Simulation summary

compound; space group; system; theory; remark; result
In-doped anatase TiO₂ with 2 In substituting for Ti and 1 oxygen vacancy per 12 formula units; -; lowest arrangement found, stress-free, space group P1; r2SCAN+rVV10; not checked against measurements; "average bond length at the Ti sites 1.922 Å; smallest nearest-neighbor distance around Ti 1.774 Å; effective number of neighbours coordinating titanium 5.4; maximum displacement of titanium atoms from their ideal sites 0.35 Å; average bond length at the In sites 2.131 Å; smallest nearest-neighbor distance around In 2.040 Å"
a shorted capacitor of polar (Pca21) ZrO2 (001) between VO2-ended SrVO3(001) electrodes; -; 8 cation planes thick, cubic perovskite SrVO3 strained to fit the film, abrupt single-domain model, polarization counted from cubic fluorite; r2SCAN+rVV10; "not checked against measurements; the electrode is strained by up to 6.3%; an electrode reconstructed"; "zero-field out-of-plane polarisation of the structure at the film centre, referenced to the cubic fluorite phase 68.4 μC/cm²; out-of-plane strain ε_zz in the middle of the film (vs. bulk at the same in-plane lattice constants) -0.6 %"
TiN(100) (clean surface); -; "reaction [C2H3O2]* + Ru(EtCp)(dmpd) → dmpd* + [C2H3O2]Ru(EtCp)* (Ru(EtCp)(dmpd) = (2,4-dimethylpentadienyl)(ethylcyclopentadienyl)ruthenium) at a full inhibitor layer of acetic acid (bound by AcOH → C2H3O2* + ½ H2; 5.6 per nm²), 1.78 nm² cell"; optB88-vdW//r2SCAN+rVV10; "not checked against measurements; from a constrained structure, not a true saddle; its electronic state is in doubt"; E_a from the adsorbed state 5.66 eV
the reaction cyclo[C(CH2CH3)(SiH3)CHCHCHCH]* → (EtCp)* + SiH3* on Si-terminated IrSi(011) (axes b < a < c); -; -; rev-vdW-DF2; not checked against measurements; energy of reaction with all species adsorbed separately -1.09 eV
β-gallium oxide; -; zinc at an interstitial site (Znᵢ), in the growth that favours it most, with chemical potentials relative to the elements of -0.3 eV for Zn; r2SCAN with HSE06 band edges + a hydrogenic model with r2SCAN's band mass; "a lower state may be missing; not checked against measurements"; "defect formation energy at the valence band maximum (q = +1) 0.56 eV; defect formation energy at the valence band maximum (q = 0) 4.72 eV"
NbP; I41md; free-standing 1.17 nm thick (100) film, 7 atomic layers; PBEsol on rescaled r2SCAN geometries; not checked against measurements; "formation energy per atom relative to the parent bulk crystal at 0 K 0.497 eV/atom; energy relative to bulk, normalised to the nominal surface area (T = 0 K) 2.95 J m⁻²"
the gas-phase dissociative electron attachment e⁻ + MoO2(OMe)2 → MoO(OMe)2 + O⁻; -; -; r2SCAN-D4//ωB97X-D3(BJ); "not checked against measurements; a ground state's spin is unsure"; 0 K thermochemical limit for the reaction 5.56 eV
SiCl/Co(0001); -; -; r2SCAN+rVV10//rev-vdW-DF2; "the same calculation in rev-vdW-DF2 missed its lab check; some starts fell apart, so it may be short-lived"; formation energy relative to SiH₄(g), HCl(g) and H₂(g) -1.75 eV
amorphous In₂O₃ (a-In₂O₃); -; In atom (bonded to 5 O at 2.06 to 2.31 Å), defect-free, quenched sample 4; DFT-r2SCAN; "such values missed their lab check, which had only other elements; a learned potential made the glass"; "indium-115 quadrupolar coupling C_Q -176 MHz; electric-field-gradient (EFG) asymmetry η 0.83"
a free-standing (110) film of 6 cation layers cut from tetragonal (P42/nmc) ZrO2; -; indexed on a 3.6 × 3.6 × 5.2 Å cell, with 2 × (O added as a peroxide) on each face per 26 Å² cell; HSE06 on r2SCAN+rVV10 geometries; not checked against measurements; "surface formation energy (mean of both faces, relative to the crystal and free O2 at 0 K) 1.98 J m⁻²; relative energy (references: bulk monoclinic P21/c and free O₂, 0 K) 641.1 meV per cation; parent-crystal ΔE vs. bulk monoclinic (P21/c) 95.3 meV per cation; peroxide formation energy per added O, referenced to the clean slab and O₂ (negative = exothermic) 0.164 eV; absolute electrostatic potential energy difference between the vacuum regions on either side of the slab 0.01 eV; Δ(E_vac − E_VBM) relative to the bare film (bulk VBM, mean of the two faces) 0.35 eV"
3C-SiC; F-43m; La on Si's site; DFT-HSE06; not checked against measurements; "zero-phonon line for hole capture in charge state -1 1.32 eV; Franck–Condon relaxation energy on hole trapping by the -1 charge state 0.49 eV; mean phonon energy of the q → q + 1 hole-capture transition with q = -1 60 meV; Huang–Rhys factor (lower bound) for hole capture in the -1 charge state 8.2; classical barrier for nonradiative hole capture in charge state -1 0.35 eV; luminescence peak if a centre of charge -1 captures a hole radiatively 0.82 eV"
bare TiSi₂(001) in the C54 phase; -; "reaction MoCl5 → MoCl4* + Cl* at a full inhibitor layer of (dimethylamino)trimethylsilane (bound by SiMe3(NMe2) → SiC3H9* + C2H6N*; 1.3 per nm²), 1.57 nm² cell, gas at 10 Pa"; transition-state theory on r2SCAN+rVV10; "not checked against measurements; from a constrained structure, not a true saddle; other bonds change too; the slab has a lower form; with estimated vibrations"; log10(k_−1/s⁻¹) for the reverse step at 400 °C 4.5
amorphous In-Ga-Zn-O (In:Ga:Zn = 1:1:2); -; "Zn atom (bonded to 4 O; 3.18 Å from the defect) at interstitial H (charge +1; as a hydroxyl; nearest metals Zn at 2.6 Å, In at 2.6 Å, In at 2.8 Å, Zn at 2.8 Å and Ga at 3.0 Å)"; LAK on r2SCAN geometries; "such values missed their lab check; a learned potential made the glass"; C_Q(⁶⁷Zn) 27.5 MHz
gas-phase reaction of Ru(CO)₄ with CH₄ giving the oxidative-addition product RuH(CH₃)(CO)₄; -; -; transition-state theory with Eckart tunneling on ωB97M-V//ωB97X-D3(BJ); "this method missed its lab check on rates; may be far slower at low pressure"; "decadic logarithm of the reaction rate constant in cm³ per molecule per second at 100 °C in the high-pressure limit -20.0; decadic logarithm of the reaction rate constant in cm³ per molecule per second at 200 °C in the high-pressure limit -18.5; decadic logarithm of the reaction rate constant in cm³ per molecule per second at 300 °C in the high-pressure limit -17.5; decadic logarithm of the reaction rate constant in cm³ per molecule per second at 400 °C in the high-pressure limit -16.8"
O₃* dissociation to O₂* + O* at the (111) surface of platinum; -; -; optB88-vdW//rev-vdW-DF2; not checked against measurements; energy of reaction with all species adsorbed separately -1.62 eV
aqueous-phase reaction between CH₃C(O)OOH and SiH₂(OH)(GeH₃) forming CH₃COOH and SiH₂(OH)(OGeH₃); -; undissociated molecules at 1 mol/L in pure water, no explicit solvent; ωB97M-V/C-PCM//B3LYP-D4; checked against only a few measurements; ΔG_rxn at 25 °C -460.0 kJ mol⁻¹
CH₃N(C)CHCH₂N(CH₂)CH₂ on the mixed aluminum/cobalt-terminated CoAl (110) surface; -; -; rev-vdW-DF2; this method missed its lab check; formation energy relative to CH₄(g), NH₃(g) and H₂(g) 6.20 eV
L12 Al3Sc; Pm-3m; -; PBEsol + Boltzmann transport; the same calculation in r2SCAN missed its lab check; "phonon-limited electrical resistivity at 295 K 6.18 micro-ohm cm; phonon-limited electrical resistivity at 373 K 8.26 micro-ohm cm; phonon-limited electrical resistivity at 673 K 16.2 micro-ohm cm"
gas-phase reaction MoO2(OMe)2 → MoO2(OMe) + OMe; -; -; a collision-limit estimate on ωB97M-V//PBE0-D3(BJ); not checked against measurements; "log10(k∞,max/s⁻¹) at 200 °C -23.7; log10(k∞,max/s⁻¹) at 300 °C -16.2; log10(k∞,max/s⁻¹) at 400 °C -10.9"
gas-phase reaction Hf(CH3)2Cp2 + Si(OH)(OSiH3)3 → Hf(CH3)Cp2(OH) + Si(CH3)(OSiH3)3; -; "second reactant: a molecular model of a lone silanol; surface modeled: silica"; PBE0-D3(BJ)//ωB97X-D3(BJ); not checked against measurements; heat of reaction ΔH at 298 K -54.0 kJ mol⁻¹
free pair of neutral aluminum and scandium atoms; -; lowest electronic state found, relative to the separate atoms; scalar-relativistic MP2; not checked against measurements; "interatomic potential energy U(r) at r = 0.45 Å 858.4 eV; interatomic potential energy U(r) at r = 0.5 Å 633.3 eV; interatomic potential energy U(r) at r = 0.6 Å 372.5 eV; interatomic potential energy U(r) at r = 0.7 Å 239.8 eV; interatomic potential energy U(r) at r = 0.8 Å 164.7 eV; interatomic potential energy U(r) at r = 0.9 Å 113.5 eV"
a free-standing (001) film of 6 cation layers cut from monoclinic (P21/c) Hf0.5Zr0.5O2; -; Hf and Zr in alternate planes, with 2 × (O added as a peroxide) on each face per 27 Å² cell; one-shot HSE06 on r2SCAN+rVV10 orbitals and geometries; "not checked against measurements; the k-mesh can miss a band edge"; "ionization energy of the surface with the higher vacuum level 8.47 eV; IP (surface with the lower vacuum level) 8.44 eV; higher-vacuum-level-side electron affinity 3.88 eV; E_EA on the low-vacuum-level side of the slab 3.85 eV; calculated band gap (counting any surface states) 4.59 eV"
the gas-phase ligand exchange MoI4 + SiH2Cl2 → MoClI3 + SiH2ClI; -; -; transition-state theory with Eckart tunneling on r2SCAN-D4//ωB97X-D3(BJ); not checked against measurements; "decadic logarithm of the reaction rate constant in cm³ per molecule per second at 100 °C in the high-pressure limit -27.4; decadic logarithm of the reaction rate constant in cm³ per molecule per second at 200 °C in the high-pressure limit -24.7; decadic logarithm of the reaction rate constant in cm³ per molecule per second at 300 °C in the high-pressure limit -22.9; decadic logarithm of the reaction rate constant in cm³ per molecule per second at 400 °C in the high-pressure limit -21.6"
ε-Ti2N; P42/mnm; -; RPBE; not checked against measurements; "(ħω_p,a)² 9.20 eV²; c-axis Drude plasma energy squared 23.8 eV²"